With r2SCAN+rVV10 with PBEsol's Born charges and ε∞, we obtain for the 8-formula-unit perovskite BaTiO₃ cell containing 1 Bi and 1 Na in place of Ba atoms (lowest-energy configuration found, relaxed at zero stress, space group Cm, pseudocubic axes a ≤ b ≤ c, single domain, clamped, 0 K) (remark: this method missed its lab check; a very soft mode makes the permittivity uncertain along one axis; functionals give different space groups; the cell is polar, so this may be a frozen ferroelectric's response; its force constants are noisier than usual) a minimum eigenvalue of the total (electronic + ionic) dielectric tensor of 19.5, a second-largest eigenvalue of the total (electronic + ionic) dielectric tensor of 443 and a static dielectric constant κ along the highest-permittivity principal axis of 580.
With DD-PBE0 on r2SCAN geometries, we obtain for an extra Ni atom in porous organosilicate glass (SiCOH) with two methyl groups to three Si (mean over cells' lowest sites) (remark: not checked against measurements; the glass is a bond-switching model) an E(+1/+2) - E_VBM of 4.30 eV and an E(−1/+1) - E_VBM of 7.45 eV.
Calculations on a surface Ir atom (bonded to H and 9 Ir; level with the adsorbate-free surface's top heavy atom; one of 2 alike) beside reacted SiH2(NEt2)2 (split into C8H20N2Si (on Ir) and 2 × H (on Ir)) on bare Ir(111) (coverage 0.63 per nm²) with r2SCAN+rVV10 (remark: other products may be lower) yield a d_Ir-H of 1.93 angstrom, a smallest bonded Ir–Ir distance of 2.66 angstrom and a max. Ir-Ir bond distance of 2.78 angstrom.
Calculations on an O atom (neighbours Zn at 1.94 Å (which has 5 O), Zn at 1.95 Å (4 O), Zn at 1.98 Å (4 O), Ga at 2.24 Å (5 O)) in amorphous InGaZnO_x (In/Ga/Zn molar ratio 2/1/3) (defect-free quenched configuration #5, spectral broadening 1 eV, measured ZnO peak used as the energy calibration standard) with LAK with a full core hole on r2SCAN geometries (remark: not checked against measurements; a learned potential made the glass) yield a σ_peak (O K-edge absorption, 1st of 2 peaks) of 1.26 Mb and an O K-edge XAS peak cross-section (peak 2 of 2) of 0.52 Mb.
Calculations on the etch step (*Ge)2(*GeH)Ge• + Cl2(g) → (*Ge)2(*GeH)GeCl + Cl(g) (the dangling bond taking Cl from Cl2) on Ge(100)-(2×1), with one H on each dimer atom (1.28 nm² cell) with HSE06-D3(BJ)//r2SCAN+rVV10 (remark: not checked against measurements; other bonds change too) yield an energy required to desorb the volatile reaction product of 1.60 eV.
Calculations on Al(iPr-amd)I adsorbed on Al/Cu-terminated η2-CuAl(001) (axes b < c < a) (iPr-amd: N,N'-diisopropylacetamidinate) with rev-vdW-DF2 yield a d_min(Al–Cu), adsorbate Al to surface Cu of 2.36 angstrom, a nearest-neighbour distance from adsorbate Al to surface Al of 2.86 angstrom, a d_min(C–Al), adsorbate C to surface Al of 2.11 angstrom, a d_min(N–Al), adsorbate N to surface Al of 2.03 angstrom, an Al–C bond distance in the adsorbate of 2.51 angstrom and a maximum C-C bond length within the adsorbate of 1.53 angstrom.
Calculations on OsAl (Pm3̄m) with r2SCAN (remark: not checked against measurements) yield a bulk ballistic G/A along [100] (T = 300 K) of 1.26 ×10¹⁵ S/m².
Calculations on an O atom (in CHO2; bonded to C, and to Zn of the surface) of reacted HCOOH (split into CHO2 (on Zn) and H (on O)) on hydroxylated wurtzite-phase ZnO(101̄0) carrying 3.0 terminal and 3.0 bridging OH with 3.0 co-adsorbed H₂O per nm² (0.75 nm⁻² coverage) with PBEsol ΔSCF on r2SCAN+rVV10 geometries (remark: other products may be lower) yield an O 1s core ionization energy (relative to the vacuum level of the surface with no adsorbate, calibrated using one experimental peak) of 536.54 eV and an O 1s binding energy shift relative to the substrate peak of 1.50 eV.
Calculations on orthorhombic antipolar Hf₀.₅Zr₀.₅O₂ (space group No. 61, Pbca) containing tin on 6.25% of its cation sites (Hf₁₅Zr₁₅Sn₂O₆₄ SQS supercell, one configuration, matched to the polar phase's (111) plane at 0% biaxial strain, own lowest-energy orientation) with HSE06 on r2SCAN+rVV10 geometries (remark: not checked against measurements) yield a relative energy (polar Pca2_1 film = 0) of -7.4 meV per formula unit.
With r2SCAN+rVV10, we obtain for the etch step (*N)2(*NH)SiCl + Cl2(g) → (*N)(*NH)SiCl2 + *NCl (Cl2 breaking the Si-N back bond (to *N)) on Cl/NH-terminated β-Si₃N₄(0001) (6.0 Cl/nm², 6.0 NH/nm²) (1.50 nm² supercell) a length of the newly formed Si-Cl bond in the product of 2.06 angstrom and a length of the newly formed N-Cl bond in the product of 1.76 angstrom.
Calculations on O diffusion toward the bulk at the Si/Ti-terminated (131) face of TiSi₂ in the C54 phase (axes a < b < c, the most weakly bound atom of an adsorbed layer of 9.5 O atoms/nm² (7 per cell), with the others left on the surface, from its most stable site up to 2.15 Å deep to that 2.15 to 4.3 Å deep) with RPBE on rescaled rev-vdW-DF2 geometries (remark: not checked against measurements; a lower route may have been missed; not the effective barrier, as the route passes a lower minimum that would trap the atom) yield a saddle-point energy relative to the initial site, ZPE not included of 2.26 eV.
Calculations on the reaction cyclo[CH(O)CHCHCHCHCH]* → cyclo[CCHCH(O)CHCHCH]* + H* on W(110) with harmonic transition-state theory on optB88-vdW//rev-vdW-DF2 (remark: the same calculation in rev-vdW-DF2 missed its lab check on barriers) yield a log10 of the forward rate coefficient in s⁻¹ at 200 °C of 7.1, a log10 of the forward rate coefficient in s⁻¹ at 300 °C of 8.1, a log10 of the forward rate coefficient in s⁻¹ at 400 °C of 8.9 and a common logarithm of the rate constant of the back reaction in s⁻¹ per site, at 300 °C and unit coverages of 3.3.
With HSE06 on r2SCAN geometries, we obtain for an In atom (bonded to 5 O; to 6 O without the defect; 2.23 Å from the defect) at an O vacancy (charge 0; the missing O was bonded to 4 In; nearest metals In at 1.6 Å, In at 2.2 Å, In at 2.2 Å, In at 2.6 Å and In at 3.6 Å) in amorphous In-Ga-O with In:Ga = 2:1 (remark: such values missed their lab check, which had only other elements; a learned potential made the glass) a ¹¹⁵In nuclear quadrupole coupling constant (C_Q) of 261 MHz.
Calculations on the gas-phase ion-pair formation e⁻ + Pd(NH2)(hfac) → Pd(hfac)⁺ + NH2⁻ + e⁻ (hfac: hexafluoroacetylacetonato) with B2GP-PLYP-D3(BJ)//ωB97X-D3(BJ) (remark: not checked against measurements) yield a thermochemical threshold Eth(0 K) of 10.27 eV.
Calculations on a free-standing 0.71 nm thick (001) film of Ru2Al3 (I4/mmm) (5 atomic layers, both faces Al-terminated and cut 1.26 Å above the next Ru layer, 300 K, current along [010], by projection on atomic spheres) with r2SCAN yield a G_layer/G_total (ballistic, layer 1 from the top, Al) of 4.0 %, a G_layer/G_total (ballistic, layer 2 from the top, Ru) of 45.0 % and a G_layer/G_total (ballistic, layer 3 from the top, Al) of 2.1 %.
Calculations on a Ga atom (bonded to 3 N at 1.90 to 1.92 Å and 1 F at 1.98 Å; bonded to the added F; 1.2 Å into the Al0.25Ga0.75N from the interface at the Ga face (0001) of Al0.25Ga0.75N) at an O vacancy with added F (charge +1; 0.8 Å into the amorphous Al2O3 from the interface at the Ga face (0001) of Al0.25Ga0.75N) in a stack of Al₂O₃/Al₀.₂₅Ga₀.₇₅N(0001) with HSE06 ΔSCF (remark: atoms' shifts narrowly missed their lab check; one small model of the interface; the glass has partly ordered) yield a defect-induced shift in the Ga 2p binding energy of the same atom of 1.09 eV.
Calculations on a complex of an Al atom occupying an Y lattice site and a Hf atom occupying an Y lattice site in cubic yttrium oxide (charge -1, C1 symmetry, local vibrational mode: the highest of 2 found about its light atoms, mainly a stretch of O-Al) with r2SCAN yield a mode kinetic energy fraction on O at 1.76 Å from the defect's Al of 0.61, a KE(defect Al)/KE(mode) of 0.27, a mode kinetic energy fraction on O at 1.78 Å from the defect's Al of 0.02 and an angle between ⟨100⟩ and the displacement of the defect Al atom of 26 degrees.
With r2SCAN with half a core hole, we obtain for an O atom (of a hydroxyl; neighbours Ga at 2.03 Å (which has 5 O), Zn at 2.04 Å (4 O), In at 2.16 Å (6 O); H at 0.994 Å; 0.99 Å from the defect) at interstitial H (charge +1; as a hydroxyl; nearest metals Zn at 2.4 Å, Ga at 2.5 Å, In at 2.7 Å, Zn at 2.8 Å and Zn at 2.9 Å) in amorphous InGaZnO_x (In/Ga/Zn molar ratio 1/2/1) (smeared by 1 eV, energy axis anchored to the peak position measured for ZnO) (remark: such values missed their lab check; a learned potential made the glass) a photon energy at which the O K-edge absorption cross section first reaches 0.25 Mb of 534.24 eV, a centre of gravity of the oxygen K-edge X-ray absorption spectrum over 528–548 eV of 540.51 eV, an O K-edge XANES peak energy (peak 1 of 2) of 536.4 eV and a position of the 2nd of 2 oxygen K-edge absorption peaks of 540.6 eV.
Calculations on one He atom in TiSi₂O₆ with an amorphous structure with PBE0-D3(BJ) on r2SCAN+rVV10 geometries (remark: not checked against measurements; a learned potential made the glass; in some cells counted from a lower form of the glass) yield a migration barrier from the lowest-energy site to the highest saddle point on the most favorable path through the glass, median across 5 simulation cells of 0.30 eV.
Calculations on the product-side complex on the gas-phase silylation pathway from IrCl₃ + SiHCl₃ to Ir(SiCl₃)Cl₂ + HCl (S = 1) with ωB97X-D3(BJ) yield a r(H–Cl) for the bond made in the reaction of 1.30 angstrom and a Mayer bond order for the hydrogen–chlorine bond established in the course of the reaction of 0.91.
Calculations on [Cd(C₄H₄O₆)(OH)(H₂O)₂]⁻ in aqueous solution (distorted octahedral, singlet, ligand bound by 2 alcohol OH and 1 carboxyl O, protonated at coordinated alcohol O ×2; ligand, in any protonation state: L-tartrate) with ωB97M-V/SMD//B3LYP-D4 with no outer waters yield an orbital energy of the HOMO of -9.770 eV, an E(LUMO) (may correspond to a diffuse state) of 0.550 eV, a solvation free energy (continuum model) of -385.0 kJ mol⁻¹ and a μ about the COM of 15.35 D.
Calculations on the rearranged defect that replaces one Au with C in AuAl (P21/m) (cell with β = 92°) with r2SCAN (remark: another form may be the real one) yield a distance from the C defect atom to the nearest Au site of the perfect lattice of 1.20 angstrom.
With TASK, we obtain for interstitial H near the a-Y₂O₃/a-SiO₂ interface (distance to interface 1 = 3.8 Å, in a-Y₂O₃, CN(O) = 1 at q = +2, CN(Y) = 3 at q = -1) (remark: one site in one model; a metastable level in HSE06; includes a wider rearrangement of the stack; the H stays a proton, with its electrons on the stack's own atoms; not converged with the cell's size; the same calculation in HSE06 missed its lab check) a thermodynamic charge-state transition energy (+1/0) measured from the valence band top of amorphous Y₂O₃ of 3.84 eV.
With rev-vdW-DF2, we obtain for HCN adsorbed on Al/Co-terminated CoAl(110) precovered with 14.3 Al per nm² (0.91 nm² cell) a net charge of the adsorbed species by Bader analysis of -2.79 e, a Δφ on adsorption of 0.09 eV and a largest harmonic frequency of the adsorbed species of 2946 1/cm.
With r2SCAN, we obtain for an O atom (bonded to 2 In and 2 Zn; 3.15 Å from the defect) at an O vacancy (charge 0; the missing O was bonded to 3 In and 1 Zn; nearest metals In at 1.8 Å, In at 2.0 Å, Zn at 2.5 Å, In at 2.7 Å and In at 3.5 Å) in amorphous In-Zn-O with In:Zn = 1:3 (remark: such values missed their lab check; a learned potential made the glass; it may ionize in a larger cell) a ¹⁷O quadrupole coupling C_Q (eQV_zz/h) of 2.62 MHz and an asymmetry parameter η of the electric field gradient tensor of 0.32.
With r2SCAN, we obtain for H_i defect in amorphous In-Hf-Zn oxide, cation ratio In:Hf:Zn = 3:1:2 (charge state -1, H forms a hydroxyl on an O with three In neighbours (2.10, 2.36, 2.43 Å), nearest other O 1.71 Å from H) (remark: a learned potential made the glass; this method's wavenumbers just missed their lab check) a calculated harmonic O-H stretch frequency of 3207 1/cm, a bond length d(O-H) of 0.990 angstrom and a q_Bader(H) of 0.60 e.
With ωB97M-V with measured sublimation enthalpies and rev-vdW-DF2's formation energy of the solid, we obtain for the reaction Mo(PF3)6(g) + 4 Si2Cl6(g) → MoSi2(s) + 6 SiCl4(g) + 6 PF3(g) (remark: this method missed its lab check) a ΔH_298K for the reaction of -0.01 eV.
With RPBE//rev-vdW-DF2, we obtain for the surface reaction CCHCHO(ads) + O(ads) → CCHCO(ads) + OH(ads) on Pt(111) an activation energy relative to the separately adsorbed reactants of 1.29 eV.
Calculations on the gas-phase dissociation CrO2(OEt)2 → CrO(OEt)2 + O with PBE0-D3(BJ)//ωB97X-D3(BJ) (remark: not checked against measurements; the double hybrid and the other functionals disagree) yield a bond dissociation energy (BDE) at 0 K of 4.19 eV.
Calculations on a Ce atom occupying a Ga lattice site in β-gallium oxide (q = +1 defect at the Ga(oct) position) with HSE06 yield an on-site IFC of Ce (softest axis) of 16.5 eV/Å², an on-site force constant of Ce along the intermediate principal axis of 23.0 eV/Å² and a maximum principal value of the onsite force-constant tensor Φii of the cerium atom of 28.2 eV/Å².
Calculations on O on Te's site in BiSbTe3 (P2/m) (an ordered alloy, on the 2n site with 1 Sb + 2 Bi neighbours at a mean 3.04 Å) with DD-RSH-CAM yield a shortest O–Sb bond length, q = 0 of 2.00 angstrom and an off-center distance of the O dopant, charge state 0 of 1.21 angstrom.
Calculations on InGaZnO4 (R3m) with Lu on 11.1% of the Ga sites (1.4×10²¹ cm⁻³) (crystal with Ga and Zn in separate layers, periodic array of neutral dopants, at the undoped r2SCAN lattice, site symmetry m) with r2SCAN (remark: not checked against measurements; the cell's shape limits the site symmetry) yield a mean bond distance between the lutetium atom and its first neighbours of 2.090 angstrom, a shortest Lu nearest-neighbor distance of 2.059 angstrom, a largest distance from Lu to a nearest neighbor of 2.144 angstrom, a Lu off-center displacement of 0.04 angstrom and a mean NN distance dNN of the replaced atom (undoped host) of 1.932 angstrom.